InAl5Sb6 in P31m, +1.2% biaxial strain in the (10-10) plane by AM05 → electron effective mass 0.13 mₑ
YScAlN3 in #44 by r2SCAN (remark: doubtful) → electron effective mass 0.33 mₑ
C (carbon) in #206, +2.4% (110) biaxial strain by r2SCAN → electron effective mass 0.40 mₑ; vs measured: unstrained C (diamond, Fd-3m): electron mass 0.386 m_e (single crystal, conductivity, time-resolved cyclotron resonance)
Hf2ZrTiO8 in #121, +0.8% uniaxial deformation along [100] by GLLB-SC → electron effective mass 3.42 mₑ
TiSi2O6 in C222, at 4 GPa by PBEsol (remark: doubtful) → electron effective mass 2.77 mₑ
Sn2GeSiO8 in Pmmm, -0.8% uniaxial strain along [100] by vdW-DF-C09 → electron effective mass 0.19 mₑ
Sc2InAlN4 in Cmmm, -2% uniaxial strain along [100] by PBE (remark: doubtful) → electron effective mass 0.29 mₑ
BaCaHfZrO6 in #82, -0.5% (100) biaxial strain by r2SCAN → electron effective mass 1.21 mₑ
LuAgV4O12 in #2, +0.5% (001) biaxial strain by PBEsol (remark: doubtful) → electron effective mass 2.48 mₑ
LaScAl2O6 in #123 by r2SCAN+D3(BJ)-ATM → electron effective mass 0.83 mₑ
Cu2ScAlO4 in #164 by AM05 → electron effective mass 0.60 mₑ
Be2Zn2S3Se in P3m1 by SCAN → electron effective mass 0.39 mₑ
HfP2S6 in #43, +0.5% (001) biaxial strain by PBEsol (remark: doubtful) → electron effective mass 1.66 mₑ
Zn3SeTe2 in Cmc21 by PBE → electron effective mass 0.08 mₑ
KInPI in #160 by optB88-vdW (remark: doubtful) → electron effective mass 0.13 mₑ
Al5PAs4 in R3m by revTPSS → electron effective mass 0.31 mₑ
Ga2S2Te in #109 by r2SCAN → electron effective mass 0.43 mₑ
BaCd2P2 in #164, +1% (11-20) biaxial strain by PBEsol → electron effective mass 0.07 mₑ
HgPNI2 in #38, under 1 GPa pressure by LDA (remark: doubtful: the k-points may have missed a band edge, or a crossing of bands) → electron effective mass 0.74 mₑ
Ba2SrHf3O9 in Amm2, on the lattice of Ba2SrTi3O9 by PBE → electron effective mass 0.45 mₑ
GaAlAs2 in #156 by PBE → electron effective mass 0.06 mₑ
defect chalcopyrite zinc gallium selenide in #82, +2% (001) biaxial strain by r2SCAN → electron effective mass 0.17 mₑ
Na2H6SnSe6, 2D slab by PBEsol → electron effective mass 0.60 mₑ
KLaTi2O6 in Amm2, +1% uniaxial strain along [100] by PBEsol (remark: doubtful) → electron effective mass 0.60 mₑ
YScGaN3 in P3m1 by PBE → electron effective mass 0.36 mₑ
Cd2WMoO8 in #3, +2.4% uniaxial deformation along [001] by PBE (remark: doubtful: the k-points may have missed a band edge, or a crossing of bands) → electron effective mass 1.58 mₑ
Ga5AlP4As2 in #156, +1.6% [11-20] uniaxial strain, lateral dimensions fixed by PBE (remark: doubtful) → electron effective mass 0.23 mₑ
SnZnO2 in #99, under 4.5 GPa pressure by optB88-vdW+U → electron effective mass 0.42 mₑ
SrCaMoWO8 in I-4 by r2SCAN (remark: doubtful) → electron effective mass 3.25 mₑ
HfTi3N4Cl4 in #35 by vdW-DF-cx → electron effective mass 0.42 mₑ
Sn3S4Se2, 2D slab, uniaxially strained in-plane by +1.5%, normal to a shortest lattice vector by PBEsol → electron effective mass 0.36 mₑ
MgCd2ZnS4 in #6 by PBEsol → electron effective mass 0.17 mₑ